DFT results

Compound & Space group & Case & Method & Result \\
\hline
hcp elemental cadmium (10-11) & - & terminated by Cd over Cd & r²SCAN & surface relaxation Δz of the outer Cd atoms (relative to the slab center, outward positive) -0.57 Å \\
monoclinic SrCeI4 & C2/c & (11-1) surface, terminated by half a plane of I over I & r²SCAN & surface relaxation Δz of the outer I atoms (relative to the slab center, outward positive) -0.01 Å \\
Al$_{2}$La$_{4}$O$_{9}$ (20-1) & P2$_{1}$/c, No. 14 & terminated by AlO$_{2}$ over La$_{4}$O$_{5}$ & r²SCAN & surface relaxation Δz of the outer O atoms (relative to the slab center, outward positive) -0.16 Å; surface relaxation Δz of the outer Al atoms (relative to the slab center, outward positive) -0.48 Å \\
orthorhombic La$_{2}$O$_{5}$Ti (210) & - & terminated by O over 2 O & r²SCAN & surface relaxation Δz of the outer O atoms (relative to the slab center, outward positive) 0.06 Å \\
O$_{8}$RhSr$_{4}$Ta (010) & Cmmm, No. 65 & terminated by 2 O over 2 Sr & r²SCAN & surface relaxation Δz of the outer O atoms (relative to the slab center, outward positive) 0.00 Å \\
triclinic C10H8CdClN3O2 & P-1, #2 & (100) surface plane, terminated by a half-occupied layer of H, with H beneath & r2SCAN+rVV10 & surface relaxation Δz of the outer H atoms (relative to the slab center, outward positive) 0.02 Å \\
CsMnI$_{3}$ (cesium manganese triiodide) & P6$_{3}$/mmc, No. 194 & (10-10) face, terminated by CsI over 2 I & r2SCAN+U+rVV10 & surface relaxation Δz of the outer I atoms (relative to the slab center, outward positive) 0.02 Å; surface relaxation Δz of the outer Cs atoms (relative to the slab center, outward positive) -0.39 Å \\
Ba$_{5}$O$_{11}$Ru$_{2}$ (110) & C2/c, No. 15 & terminated by Ba (out of Ba$_{3}$Ru$_{2}$) over O, a half-occupied layer of O, 2 O, Ba$_{2}$Ru$_{2}$ (out of Ba$_{3}$Ru$_{2}$) and 2 O & r²SCAN & surface relaxation Δz of the outer Ba atoms (relative to the slab center, outward positive) -0.33 Å \\
Rb4Fe2O5 & C2/c & (11-1) surface, ending in RbO over Rb & r2SCAN+U & surface relaxation Δz of the outer O atoms (relative to the slab center, outward positive) -0.09 Å; surface relaxation Δz of the outer Rb atoms (relative to the slab center, outward positive) 0.03 Å \\
Co$_{4}$Fe$_{3}$Si (101) & I4/mmm, No. 139 & terminated by a half-occupied layer of Si over Co & r²SCAN & surface relaxation Δz of the outer Si atoms (relative to the slab center, outward positive) -0.23 Å \\
As$_{2}$O$_{11}$Te$_{3}$ (010) & P-1, No. 2 & terminated by O over Te, a half-occupied layer of O and As & r2SCAN+rVV10 & surface relaxation Δz of the outer O atoms (relative to the slab center, outward positive) -0.15 Å \\
K$_{2}$PO$_{3}$F (dipotassium fluorophosphate) & Pnma, No. 62 & (001) face, terminated by K over 2 O & r²SCAN & surface relaxation Δz of the outer K atoms (relative to the slab center, outward positive) -0.12 Å \\